First-principles data

Q: What does PBEsol give for Ba₃Sc₂ZrS₅O₄ [P1, #1] (remark: doubtful: the cell and its end members may not have kept one structure)?
A: The formation energy referenced to the P3̄m1 phases of Ba₃Sc₂ZrO₉ and Ba₃Sc₂ZrS₉ is -116.1 meV atom⁻¹.